First-principles data

EuSi6 (Cmcm, orthorhombic), (001)-oriented surface, terminated by a half-occupied layer of Eu over Si by r2SCAN => moment within spheres of topmost atoms (Eu) 6.84 μB
LiSm2OsO6 (P21/c), (011) surface, ending in half a plane of Li over O by r2SCAN (remark: 4f moments left out) => moment within spheres of topmost atoms (Os) 1.27 μB
Sc5Te4 (I4/m, tetragonal), (310)-oriented surface, terminated by Te over Sc, Te and Sc by r²SCAN+rVV10 => moment within spheres of topmost atoms (Sc) 0.41 μB
Ca5AgO6 (C2/m), (131) surface, ending in Ca5AgO6 over Ca5AgO6 by r2SCAN => moment within spheres of topmost atoms (Ag) 0.33 μB
EuAu3(CN)6·3H2O (P6_3/mcm, hexagonal), (10-10)-oriented surface, terminated by a half-occupied layer of Au over 2 H by r²SCAN+rVV10 => moment within spheres of topmost atoms (Eu) 6.11 μB
zircon gadolinium vanadate, (110)-oriented surface, terminated by 2 O over GdV by r2SCAN => moment within spheres of topmost atoms (Gd) 6.85 μB
LuCo2Ge2 (I4/mmm, tetragonal), (103)-oriented surface, terminated by Co over Ge by r2SCAN => moment within spheres of topmost atoms (Co) 1.70 μB
β-TiIr (Pm-3m, cubic), (100)-oriented surface, terminated by a half-occupied layer of Ir over Ti by r2SCAN => moment within spheres of topmost atoms (Ir) 0.24 μB
LaCoSb2 (P4/nmm, tetragonal), (101)-oriented surface, terminated by Sb over CoSb by r2SCAN => moment within spheres of topmost atoms (Co) 1.54 μB
tusionite (MnSn(BO3)2), (10-14)-oriented surface, terminated by O over O and MnSnB2O2 by r²SCAN+U => moment within spheres of topmost atoms (Mn) 4.11 μB
triclinic copper(II) tungstate, (100)-oriented surface, terminated by a half-occupied layer of Cu over 2 O, 2 O, W, W, 2 O, 2 O and 2 Cu by r2SCAN => moment within spheres of topmost atoms (Cu) 0.64 μB
Ni2AlO4 (Fd-3m, cubic), (100)-oriented surface, terminated by a half-occupied layer of Al over Ni2O4 by r2SCAN => moment within spheres of topmost atoms (Ni) 1.02 μB
hexagonal FeInO3 (P6_3/mmc, hexagonal), (10-10)-oriented surface, terminated by FeO2 over In2O2 by r²SCAN+U => moment within spheres of topmost atoms (Fe) 3.71 μB
CsWCl6 (C2/c), (133) surface, ending in 2 Cl (out of CsWCl6) over CsWCl4 (out of CsWCl6) and CsWCl6 by r²SCAN+U+rVV10 => moment within spheres of topmost atoms (W) 0.62 μB
GdNiSb2 (P4/nmm, tetragonal), (101)-oriented surface, terminated by Sb over NiSb by r2SCAN => moment within spheres of topmost atoms (Gd) 7.09 μB
Gd2IrO6 (P2_12_12_1, orthorhombic), (120)-oriented surface, terminated by a half-occupied layer of O over a half-occupied layer of O, O, IrO, O, Gd2IrO7 and Gd by r2SCAN => moment within spheres of topmost atoms (Ir) 0.29 μB, moment within spheres of topmost atoms (Gd) 6.82 μB
MnBe2 (P6_3/mmc, hexagonal), (10-11)-oriented surface, terminated by a half-occupied layer of Be over 2 Be by r2SCAN => moment within spheres of topmost atoms (Mn) 3.81 μB
Ni4Ir3 (I4/mmm, tetragonal), (101)-oriented surface, terminated by Ni over Ir, Ni, Ir, Ni and Ir by r2SCAN => moment within spheres of topmost atoms (Ni) 0.94 μB, moment within spheres of topmost atoms (Ir) 0.53 μB
SrMgCo2F8 (P2/m, monoclinic), (011)-oriented surface, terminated by a half-occupied layer of MgF2 over F by r²SCAN+U => moment within spheres of topmost atoms (Co) 2.55 μB
VCoSi (Pnma, orthorhombic), (001)-oriented surface, terminated by V over Si by r2SCAN => moment within spheres of topmost atoms (V) 2.02 μB
Ag2AlF6 (P2_1/c, monoclinic), (001)-oriented surface, terminated by Ag over F by r2SCAN => moment within spheres of topmost atoms (Ag) 0.24 μB
Ba2IrO5 (Pnma), (100) surface, ending in Ba (out of BaIr) over 2 O, O, Ir (out of BaIr) and BaO by r2SCAN => moment within spheres of topmost atoms (Ir) 0.94 μB
NiMnO2F2 (P2/c, monoclinic), (010)-oriented surface, terminated by 2 F over Ni by r²SCAN+U => moment within spheres of topmost atoms (Ni) 1.65 μB, moment within spheres of topmost atoms (Mn) 2.55 μB
Li2NbF6 (P-31m, trigonal), (10-10)-oriented surface, terminated by LiF2 over NbF2 by r2SCAN => moment within spheres of topmost atoms (Nb) 0.48 μB
Zr2Fe3Ge (P6_3/mmc, hexagonal), (10-10)-oriented surface, terminated by a half-occupied layer of Ge over 2 Fe by r2SCAN => moment within spheres of topmost atoms (Fe) 2.77 μB, moment within spheres of topmost atoms (Zr) 0.56 μB
Gd2CoGe2 (C2/m, monoclinic), (100)-oriented surface, terminated by a half-occupied layer of Gd2Ge2 over Ge by r2SCAN => moment within spheres of topmost atoms (Gd) 7.06 μB, moment within spheres of topmost atoms (Co) 1.55 μB
MnNi6Ge (P4/mmm, tetragonal), (201)-oriented surface, terminated by MnNi6Ge over MnNi6Ge by r2SCAN => moment within spheres of topmost atoms (Ni) 0.60 μB, moment within spheres of topmost atoms (Mn) 3.86 μB
MgZnCoF6 (P-31c), (10-12) surface, ending in 2 F over 2 F and ZnCo by r²SCAN+U => moment within spheres of topmost atoms (Co) 2.57 μB
Ba2YFe3O8 (P4/mmm, tetragonal), (103)-oriented surface, terminated by a half-occupied layer of O over O and O by r²SCAN+U => moment within spheres of topmost atoms (Fe) 3.60 μB
α-Cu2P2O7 (C2/c), (001) surface, ending in Cu over 2 O by r2SCAN => moment within spheres of topmost atoms (Cu) 0.63 μB
CrVO4-type titanium(III) phosphate, (010)-oriented surface, terminated by P over 2 O and 2 O by r²SCAN+U => moment within spheres of topmost atoms (Ti) 0.00 μB
MnSiO3 (manganese metasilicate) (Pbcn, orthorhombic), (010)-oriented surface, terminated by MnO2 over Mn by r²SCAN+U => moment within spheres of topmost atoms (Mn) 3.88 μB